First-principles data

We ran r2SCAN+rVV10 on a neutral O atom on As's site in clean GaAs(001)-c(4×4)β (1.28 nm² cell) (remark: includes a rearrangement of the surface; the dopant has lost some of that site's bonds) and found that its bond-averaged d(O–host) for O in the surface atomic layer is 1.85 angstrom, its mean length of the O atom's bonds to the host (in the second atomic layer (a fourfold site next to two anions)) is 1.98 Å, its mean length of the O atom's bonds to the host (in the second atomic layer (a threefold site next to one anion)) is 1.82 Å and its average O–host bond length for O in the sixth atomic layer is 1.99 angstrom.